First-principles data

gas-phase reaction IrCp(CO)(NCMe) → IrCp(NCMe) + CO, NCMe: acetonitrile | a collision-limit estimate on PBE0-D3(BJ) (remark: not checked against measurements) | common logarithm of an upper bound on the high-pressure-limit rate constant in s⁻¹ at 200 °C -12.2 | common logarithm of an upper bound on the high-pressure-limit rate constant in s⁻¹ at 300 °C -6.8 | common logarithm of an upper bound on the high-pressure-limit rate constant in s⁻¹ at 400 °C -3.0
β-ZrF₄(100) carrying one extra ZrF₄ formula unit, reaction Zr(C2H5)2* + F* + Zn(C2H5)2(g) → Zr(C2H5)3* + ZnF(C2H5)(g) at the added Zr atom (originally bonded to 6 F), 1.54 nm² surface cell | HSE06-D3(BJ)//r2SCAN+rVV10 (remark: not checked against measurements) | ligand-uptake reaction energy 1.69 eV
rutile O₂Sn, Sc dopant on a Sn site (ScSn), under the most favourable growth conditions for the dopant, Δμ_Sc = -8.01 eV and Δμ_Sn = -3.41 eV relative to the elemental phases | r2SCAN with HSE06 band edges (remark: not checked against measurements) | E_f(q = +1, EF = E_VBM) 2.16 eV | E_f(q = -1, EF = E_VBM) 2.94 eV | ΔHf (EF = E_VBM + Eg/2) 1.52 eV
TaSi2 (P6222), randomly placed Ta atoms on Si sites, 3.2 per 100 lattice sites, or 5% of the Si sites | DFT-PBEsol | typical Ta–Ta nearest-neighbor distance 3.15 Å | typical nearest-neighbor distance from Ta to Si 2.60 Å | typical Si–Si nearest-neighbor distance 2.56 Å
ZnF₂(110) with a single ZnF₂ unit added, reaction Zn* + 2 F* + Sn(acac)2(g) → ZnF(acac)(g) + SnF(acac)(g) at the added Zn atom (originally bonded to 5 F), 1.65 nm² surface cell | r2SCAN+rVV10 (remark: this method missed its lab check on which materials etch) | overall energy of reaction per atom etched 1.79 eV
polar Pca2₁ Hf₀.₅Zr₀.₅O₂ containing Sb on 6.25% of cation sites together with compensating O-site vacancies on 1.56% of O sites, no applied stress, Hf₁₅Zr₁₅Sb₂O₆₃ quasirandom supercell (one configuration), homogeneous reversal via polar-spacer layer interchange | r2SCAN+rVV10 (remark: not checked against measurements) | energy difference between the reversed and initial states at fixed dopant positions 23.2 meV per formula unit | Ps = ΔP/2 along the c axis 46.9 μC/cm2
α-quartz O₂Si, Al–As defect pair (AlSi–AsSi), charge +1, spin 1/2, about C1 symmetry, nucleus: As with 4 O at 1.65 to 1.68 Å, part of the defect, 4.05 Å from the atom with the most spin | PBEsol on HSE06 geometries (remark: HSE06, which gave the structure, may spread the hole too far) | ⁷⁵As nuclear quadrupole coupling constant -32.3 MHz | net spin within the atom's Voronoi cell 0.000 electrons
Al-doped layered hexagonal Ga₀.₇₅Sc₀.₂₅N (8.33% of cation sites, layers held flat), zero external stress, random alloy modelled by one Ga₃₂Sc₁₂Al₄N₄₈ SQS | r2SCAN+rVV10 (remark: not checked against measurements) | total energy relative to the wurtzite structure 253.9 meV per formula unit
GaAs (F-43m), Bi on As's site at the antiphase boundary on (110), after sliding sideways from the ideal structure, charge 0 | HSE06 on r2SCAN geometries (VASP) (remark: not checked against measurements; the reference site may not be converged) | segregation energy at the site closest to the fault plane (negative = bound) -0.272 eV
Cu2O (Pn-3m), Ba on Cu's site | DFT-r2SCAN | r_min(Ba–O), charge state q = +1 2.48 Å | Ba off-site displacement, q = +1 0.66 Å
gas-phase reaction Cu(OAc)2 → Cu(OAc) + OAc | PBE0-D3(BJ) | length of the Cu-O bond to the dissociating ligand before dissociation 1.962 Å | total WMBO to the leaving ligand 0.58 | net Bader charge on the leaving group in the reactant -0.60 e | vertical electronic dissociation energy (unrelaxed fragments) 379 kJ mol⁻¹
amorphous InGaZnO₄, O atom (bonded to 1 In, 1 Ga and 2 Zn; 3.16 Å from the defect) at interstitial H (charge +1; as a hydroxyl; nearest metals Ga at 2.4 Å, Ga at 2.5 Å, Zn at 2.7 Å, Ga at 3.0 Å and Ga at 3.1 Å) | DFT-r2SCAN (remark: such values missed their lab check; a learned potential made the glass) | ¹⁷O NMR quadrupolar coupling parameter C_Q 2.74 MHz | quadrupole asymmetry parameter η 0.07
dissociation of BOI⁻ into BI⁻ and O in the gas phase | ωB97M-V//ωB97X-D3(BJ) (remark: not checked against measurements) | dissociation energy (T = 0 K) 8.68 eV
β-N₄Si₃, C dopant on a N site (CN), N site type: 3 × Si at mean 1.73 Å, spin polarization 1 μB at q = 0 and 0 μB at q = -1, metastable minimum used for q = -1 | DD-r2SCAN (remark: such values missed their lab check) | emission FWHM at 0 K for electron capture in charge state 0 0.67 eV | PL band width W(0 K) for hole capture by the -1 state 0.66 eV
dissociative (e,2e) reaction of gas-phase SiCl₂I leading to neutral SiCl₂ and the I⁺ ion | CCSD(T)//ωB97X-D3(BJ) (remark: not checked against measurements) | thermochemical threshold at 0 K 11.55 eV
amorphous Ga-Zn mixed oxide with a molar Ga-to-Zn ratio of 1:1, O atom (bonded to 3 Ga and 1 Zn; to 2 Ga and 1 Zn without the defect; 3.69 Å from the defect) at an O vacancy (charge +2; the missing O was bonded to 2 Ga and 2 Zn; nearest metals Ga at 2.5 Å, Zn at 2.6 Å, Zn at 3.0 Å, Ga at 3.1 Å and Zn at 3.1 Å) | DFT-r2SCAN (remark: such values missed their lab check; a learned potential made the glass) | ¹⁷O NMR quadrupolar coupling parameter C_Q -4.35 MHz | quadrupole asymmetry parameter η 0.27
polar orthorhombic (Pca21) Hf0.5Zr0.5O2 with In on 12.5% of the cation sites and Ta on 12.5% of the cation sites, stress-free, one quasi-random Hf12Zr12In4Ta4O64 cell, lowest unconstrained path found for polarization reversal in 32 formula units | HSE06 on r2SCAN+rVV10 geometries (remark: not checked against measurements) | ferroelectric switching energy barrier 44.0 meV per formula unit
AlP (F4̄3m), tin replacing phosphorus at the intrinsic stacking fault on the (111) plane, charge state -1 | r2SCAN (VASP) (remark: not checked against measurements; uncertain by about 0.005 eV from the potential step across the fault) | dopant segregation energy at the site closest to the fault plane, taken from the side of the polar fault with the lower dopant energy, negative values meaning segregation is favored -0.016 eV | dopant segregation energy at the most favorable site near the fault, taken from the side of the polar fault with the lower dopant energy, negative values meaning segregation is favored -0.017 eV
monoclinic O₂Zr (P2₁/c), Sb dopant on a Zr site (SbZr), chemical potentials referenced to the elemental phases | DFT-HSE06 (remark: a hybrid suits this metal reservoir poorly; not checked against measurements) | ΔHf (EF = E_VBM + Eg/2) 7.25 eV | favoured charge state with the Fermi energy at the middle of the band gap 1 e | E_f(q = +1, EF = E_VBM) 4.62 eV | E_f(q = -1, EF = E_VBM) 10.98 eV
reaction Ru(dmbd)(CO)* → Ru(CO)* + dmbd* on Ru(10-15), dmbd: 2,3-dimethylbutadiene | harmonic transition-state theory on r2SCAN+rVV10//rev-vdW-DF2 (remark: the same calculation in rev-vdW-DF2 missed its lab check on barriers; the saddle has no imaginary mode on a rigid slab; the barrier may be too low, as DFT didn't follow the whole path) | decadic logarithm of the forward rate coefficient in s⁻¹ at 200 °C 8.3 | decadic logarithm of the forward rate coefficient in s⁻¹ at 300 °C 9.1 | decadic logarithm of the forward rate coefficient in s⁻¹ at 400 °C 9.7 | common logarithm of the rate constant of the back reaction in s⁻¹ per site, at 300 °C and unit coverages 6.4
reaction cyclo[CH(SiCl2)CHCHCHCH]* → cyclo[CH(SiCl)CHCHCHCH]* + Cl* on Ni/Si-terminated NiSi(010) (axes b < a < c) | rev-vdW-DF2 (remark: this method missed its lab check; the saddle has no imaginary mode on a rigid slab) | intrinsic activation energy of the surface step, from the adsorbed reactant 0.32 eV
gas-phase reaction FeCl2 → FeCl + Cl | a collision-limit estimate on ωB97M(2)//PBE0-D3(BJ) (remark: not checked against measurements; a ground state's spin is unsure) | common logarithm of an upper bound on the high-pressure-limit rate constant in s⁻¹ at 200 °C -33.9 | common logarithm of an upper bound on the high-pressure-limit rate constant in s⁻¹ at 300 °C -25.1 | common logarithm of an upper bound on the high-pressure-limit rate constant in s⁻¹ at 400 °C -18.9
prereaction adduct in the vapor-phase silylation AlH(CH₃)₂ + Si₂Cl₆ → AlH(SiCl₃)(CH₃) + SiCl₃CH₃, 2S+1 = 1 | ωB97X-D3(BJ) | Al–C separation for the bond that undergoes scission in the reaction 1.95 Å | aluminum-carbon bond order from Mayer analysis for the bond that the reaction breaks 1.10 | length of the Si-Si bond cleaved in the reaction 2.32 Å | Mayer index for the Si–Si bond that undergoes scission 0.91 | Al-Si bond distance (bond that forms during the reaction) 3.25 Å | Mayer bond order (MBO) of the Al–Si bond created during the reaction 0.06
Si(100)-(2×1), with one H on each dimer atom, etch step (*Si)2(*SiH)Si(OH) + H2O(g) → (*Si)(*SiH)Si(OH)2 + *SiH (H2O breaking the Si-Si back bond), 1.18 nm² cell | transition-state theory on RPBE//r2SCAN+rVV10 (remark: r2SCAN+rVV10 missed its lab check on barriers) | log₁₀ of the barrier-crossing rate (s⁻¹ per free site) from the gas phase at 25 °C and 1 Torr -25.0 | log₁₀ of the barrier-crossing rate (s⁻¹ per free site) from the gas phase at 250 °C and 1 Torr -13.6 | log₁₀ of the barrier-crossing rate (s⁻¹ per free site) from the gas phase at 600 °C and 1 Torr -7.4
gaseous Al(OH), name: hydroxoaluminium | r2SCAN-D4//ωB97X-D3(BJ) (remark: not checked against measurements) | vertical ionization potential 8.82 eV | first adiabatic ionization energy 8.72 eV
polar o-phase (Pca21) HfO₂ (100) film with 8 layers of metal ions and vacuum on both sides, c-axis polarization, substitution of 2 F for one O on both sides of the slab (2 per side, cell area 25 Å²) | one-shot HSE06 on r2SCAN+rVV10 orbitals and geometries (remark: this method missed its lab check; the k-mesh can miss a band edge) | ionization energy from the bulk VBM averaged over both surfaces 10.22 eV
atomic oxygen adsorbed on the clean (111) facet of Au, adsorbate density 0.86 nm^-2 | RPBE (remark: the real surface's reconstruction is left out) | length of the shortest adsorbate-to-surface O-Au bond 2.16 Å
transition state for C diffusion into Ir(111), C coverage 1.7 × 10¹⁴ cm⁻², lowest-energy adsorption site ↔ lowest-energy subsurface site no deeper than 2.15 Å | rev-vdW-DF2 | maximal displacement magnitude among host atoms 1.06 Å | E_strain(host) 2.35 eV
Al/Ni-terminated NiAl(110) with adsorbed AlH(CH₃)Cl | rev-vdW-DF2 (remark: this method missed its lab check) | energy of adsorption (negative = exothermic) -1.94 eV | ΔE_form (ref. Al(s), CH₄(g), HCl(g), H₂(g)) -1.97 eV
gas-phase cleavage of SiF(NH₂)⁺ into SiF and NH₂ with charge retention on NH₂ | ωB97M-V//ωB97X-D3(BJ) (remark: not checked against measurements) | dissociation energy (T = 0 K) 6.43 eV
Si-terminated HfSi(210) (lattice constants b < c < a) with adsorbed Hf(CH₃)₂ | rev-vdW-DF2 (remark: this method missed its lab check) | formation energy with Hf(s), CH₄(g) and H₂(g) as reference states 0.41 eV
pristine Mo(110), reaction Hthd → thd* + H* (by O-H scission; Hthd = 2,2,6,6-tetramethyl-3,5-heptanedione (enol)), 1.54 nm² supercell | r2SCAN+rVV10 | dTS(O–H) of the bond cleaved in the reaction 1.21 Å | lower bound on the magnitude of the imaginary vibrational frequency at the transition state 1375 1/cm | ZPE(TS) − ZPE(separated reactants) -0.31 eV